rutile GeO2:W (P42/mnm) with W_Ge on 4.17% of Ge sites, 1.5×10²¹ cm⁻³, periodic array of neutral dopants, undoped r2SCAN lattice, site symmetry mmm, no SOC by TASK on r2SCAN geometries (remark: not checked against measurements; another form is close in energy, and other methods may prefer it) -> mean energy of the majority-spin W d level in the conduction band (above the valence band edge) 3.92 eV, bottom of the majority-spin W d level in the conduction band (above the valence band edge) 3.88 eV, top of the majority-spin W d level in the conduction band (above the valence band edge) 3.95 eV, filling of the majority-spin W d level in the conduction band 0.0 %, share on W of the majority-spin W d level in the conduction band 75 %